Simulation summary

FeNiSn (F-43m)
functional: PET-OMat-S (machine-learned potential)
lowest zone-center optical phonon frequency (negative if imaginary): 168.2 cm-1

BaLuTe$_{2}$F (P4/mmm)
functional: PET-MAD-S 1.6 (machine-learned potential)
lowest zone-center optical phonon frequency (negative if imaginary): 48.78 cm-1

Mg$_{4}$In$_{4}$Al (Cm)
functional: PET-OMAD-S (machine-learned potential)
lowest zone-center optical phonon frequency (negative if imaginary): 38.63 cm-1

BeCdGe$_{2}$As$_{4}$ (I-4)
functional: MACE-MPA-0 (machine-learned potential)
lowest zone-center optical phonon frequency (negative if imaginary): 63.57 cm-1